| Crystal | Space group | Functional | G-modulus [GPa] | Elastic modulus (E) [GPa] | Poisson's coefficient ν | Theoretical density [g/cm3] | Bulk modulus −V(∂P/∂V) [GPa] | Universal elastic anisotropy (A_U) |
|---|---|---|---|---|---|---|---|---|
| C₈H₁₆CoO₁₂ | P-1 | r²SCAN+U+rVV10 | 8.9 | 23.8 | 0.33 | 1.85 | 20.7 | 3.0 |